Simulation summary

According to MACE-MPA-0 (machine-learned potential), Cd2Si2PSb3 (C2) has a bulk modulus K of 45 GPa.

At the PET-MAD-S 1.6 (machine-learned potential) level, Ge2SiC (P3m1) shows an average volume per atom of 16.1 Å^3/atom.